Formula, System, Functional, Remark, Result
hydroxylated (101) face of α-cristobalite SiO2 with 4.9 OH nm⁻² present as single silanols, "band of the bend of CH bonded to two C and Hf (mixed with the C-C stretch of CH bonded to two C and Hf; the 3rd highest in wavenumber of 6 such; 2 modes per cell) at the reacting site after the step O-Hf(C5H5)(NMe2)2* → O-HfH(C5H5)(NMe2)* + MeN=CH2 (earlier: HfCp(NMe2)3 binds at O-H and loses NMe2 as HNMe2), cell covering 1.6 square nanometres", r2SCAN+rVV10, such values missed their lab check in r2SCAN+rVV10; the product may have lower forms, harmonic wavenumber of the band's lowest mode 1076 cm-1; harmonic wavenumber of the band's highest mode 1086 cm-1
"Si(100)-(2×1), with one OH and one H on each dimer, and every OH on the same side of the row", "band of the rock of CH3 bonded to N (mixed with the rock of CH3 bonded to C; the higher in wavenumber of 2 such; 3 modes per cell) at the reacting site after the step O-H* + Hf(NEtMe)4 → O-Hf(NEtMe)3* + HNEtMe, 1.2 nm² cell", r2SCAN+rVV10, the product may have lower forms, harmonic wavenumber of the band's lowest mode 1226 cm-1; harmonic wavenumber of the band's highest mode 1255 cm-1; harmonic wavenumber (as seen by a field normal to the surface) 1254 cm-1; harmonic wavenumber (as seen by a field parallel to the surface) 1244 cm-1
Ge(110) covered with hydrogen except at the reacting site, "band of the bend of GeH bonded to three Ge (2 modes per cell) at the reacting site before the step SiH2Cl2(g) → SiHCl2* + H* (at two bonded surface atoms (bare Ge and bare Ge)), cell covering 1.4 square nanometres", r2SCAN+rVV10, -, harmonic wavenumber of the band's lowest mode 566 cm-1; harmonic wavenumber of the band's highest mode 580 cm-1
"HfO2(-111) (monoclinic, hydroxylated, terminal OH 2.3/nm², bridging OH 2.3/nm²)", "band of the bend of OH bonded to two Hf (the lower in wavenumber of 2 such; 2 modes per cell) at the reacting site before the step O-H* + MoO2Cl2 → O-MoO2Cl* + HCl, cell covering 1.3 square nanometres", r2SCAN+rVV10, such values missed their lab check in r2SCAN+rVV10, harmonic wavenumber of the band's lowest mode 923 cm-1; harmonic wavenumber of the band's highest mode 943 cm-1
"GaN(10-10), with one F on each top Ga and one H on each top N", "band of the N-H stretch of hydrogen-bonded NH bonded to three Ga (6 modes per cell), cell covering 1.0 square nanometres", r2SCAN+rVV10, -, harmonic wavenumber of the band's lowest mode 3356 cm-1; harmonic wavenumber of the band's highest mode 3362 cm-1
bare (0001)-oriented β-Si3N4 surface, "band of the rock of CH3 bonded to C (mixed with the rock of CH3 bonded to N; rock of CH2 bonded to C and N; the highest in wavenumber of 4 such; 2 modes per cell) at the reacting site after the step Hf(NEtMe)4 → Hf(NEtMe)3* + NEtMe*, cell covering 1.5 square nanometres", r2SCAN+rVV10, such values missed their lab check in r2SCAN+rVV10; the product may have lower forms, harmonic wavenumber of the band's lowest mode 1214 cm-1; harmonic wavenumber of the band's highest mode 1226 cm-1
"hydroxylated α-Al2O3(0001), with 5.1 terminal OH and 5.1 bridging OH per nm²", "band of the Al-O stretch of OH bonded to Al (mixed with the motion of the slab's own bonds; 7 modes per cell), 1.4 nm² cell", r2SCAN+rVV10, such values missed their lab check in r2SCAN+rVV10, harmonic wavenumber of the band's lowest mode 853 cm-1; harmonic wavenumber of the band's highest mode 877 cm-1
hydroxylated monoclinic ZrO2(-111) slab carrying 4.5 bridging OH groups per square nanometer, "band of the bend of OH bonded to two Zr (the lower in wavenumber of 2 such; 2 modes per cell) at the reacting site after the step O-H* + HfCl4 → O-HfCl3* + HCl, cell covering 1.3 square nanometres", r2SCAN+rVV10, such values missed their lab check in r2SCAN+rVV10; the product may have lower forms, harmonic wavenumber of the band's lowest mode 700 cm-1; harmonic wavenumber of the band's highest mode 728 cm-1; harmonic wavenumber (as seen by a field normal to the surface) 725 cm-1; harmonic wavenumber (as seen by a field parallel to the surface) 718 cm-1